First-principles data

| Formula | Symmetry | Case | Method | Density of states within about 0.4 eV of the Fermi energy [states/eV per atom] |
|---|---|---|---|---|
| Ge5Si2C | Cm, monoclinic | neutral antisite Ge on the Si sublattice (site 2 of 2), 32-atom cell | DFT-PBEsol | 0.084 |
| BaRhAl6 | P4/mmm, tetragonal | - | SCAN+rVV10 | 0.362 |